Relaxed structures from a DFT study of the reaction CH3C(O)CHC(CH2)O* → CH3C(O)CHCCH2* + O* on Si-terminated IrSi(011) (axes b < a < c) precovered with 15.3 Si per nm²

They can include metastable forms and reference structures, such as a clean host or a free molecule. Learned potentials proposed many of the starting structures, and made any amorphous part.

A slab (Ir48Si72), relaxed in rev-vdW-DF2 with the first 48 atoms held:
120
Lattice="13.176 0 0 -5.5698 11.9409 0 0 0 27.5" pbc="T T F"
Si 6.923 2.416 6
Si -0.296 2.818 6
Si 2.237 5.401 6
Si 8.194 5.803 6
Si -2.449 8.386 6
Si 3.507 8.788 6
Si 6.04 11.371 6
Si -1.179 11.774 6
Ir 0.398 0.6 6.788
Ir 4.62 2.107 6.788
Ir 8.888 3.585 6.788
Ir -0.066 5.092 6.788
Ir 4.201 6.571 6.788
Ir 8.423 8.078 6.788
Ir -0.485 9.556 6.788
Ir 3.737 11.063 6.788
Ir 6.696 0.194 7.05
Ir 10.963 1.672 7.05
Ir 2.009 3.179 7.05
Ir 6.277 4.657 7.05
Ir -2.677 6.164 7.05
Ir 1.59 7.643 7.05
Ir 5.812 9.15 7.05
Ir -3.096 10.628 7.05
Si 2.703 0.961 7.837
Si 8.66 1.364 7.837
Si 11.193 3.947 7.837
Si 3.973 4.349 7.837
Si 6.506 6.932 7.837
Si -0.713 7.334 7.837
Si 1.82 9.917 7.837
Si 7.777 10.319 7.837
Si 12.434 0.724 8.916
Si 5.215 1.126 8.916
Si 7.747 3.709 8.916
Si 0.528 4.111 8.916
Si 3.061 6.694 8.916
Si 9.018 7.096 8.916
Si -1.625 9.68 8.916
Si 4.331 10.082 8.916
Ir 10.131 0.415 9.704
Ir 1.222 1.894 9.704
Ir 5.444 3.401 9.704
Ir 9.712 4.879 9.704
Ir 0.758 6.386 9.704
Ir 5.025 7.864 9.704
Ir -3.929 9.371 9.704
Ir 0.339 10.849 9.704
Ir -1.366 2.996 9.915
Ir 3.324 0.03 10.02
Ir 7.525 1.504 10.008
Ir 2.822 4.484 9.964
Ir 7.105 5.974 10.041
Ir -1.827 7.483 10.001
Ir 2.432 8.954 9.968
Ir 6.65 10.46 9.958
Si 9.516 2.669 10.648
Si 3.481 2.319 10.734
Si 7.308 8.265 10.725
Si 0.183 8.606 10.729
Si -4.548 11.62 10.72
Si -1.153 5.242 10.763
Si 4.806 5.624 10.761
Si 2.611 11.223 10.776
Si 0.162 2.104 11.801
Si 8.538 4.986 11.815
Si 1.381 5.518 11.845
Si 3.923 8.021 11.826
Si -3.338 8.351 11.837
Si -0.785 11.018 11.841
Si 5.168 11.339 11.79
Si 6.021 2.48 11.858
Ir 11.027 1.699 12.404
Ir -2.68 6.141 12.608
Ir 5.873 9.204 12.621
Ir -3.095 10.633 12.587
Ir 6.713 0.245 12.725
Ir 8.311 2.689 12.737
Ir 1.663 7.775 12.743
Ir 4.062 1.279 12.806
Ir 2.025 3.329 12.813
Ir 3.666 5.811 12.843
Ir 7.879 7.197 12.82
Ir -1.064 8.717 12.769
Ir 7.47 11.726 12.843
Ir 6.275 4.728 12.876
Ir 3.27 10.264 12.909
Ir -0.581 4.366 13.026
Si 10.342 3.737 13.541
Si 9.174 0.574 13.573
Si 1.785 0.977 13.645
Si 8.2 9.503 13.617
Si 0.88 9.985 13.6
Si 4.352 3.552 13.666
Si -0.35 6.64 13.676
Si 5.594 7.001 13.671
Si 12.059 1.297 14.609
Si 7.888 4.151 14.728
Si 0.525 3.109 14.813
Si 9.558 5.903 14.827
Si 5.01 9.262 14.88
Si 1.943 6.789 14.973
Si -2.785 10.335 14.984
Si 2.44 4.449 15.088
Si 2.667 9.009 15.111
Si 6.581 0.428 15.155
Si 6.698 10.895 15.229
Si 4.571 1.561 15.262
Si -0.908 8.966 15.294
Si 8.414 1.908 15.428
Si 5.86 5.045 15.4
Si 7.951 7.522 15.354
Si -1.438 4.949 15.483
Si 2.574 0.561 15.838
Si 10.639 2.806 15.856
Si -0.148 6.853 16.178
Si 5.757 7.267 16.208
Si 8.49 9.622 16.18
Si 0.923 10.22 16.192
Si 4.268 3.638 16.335
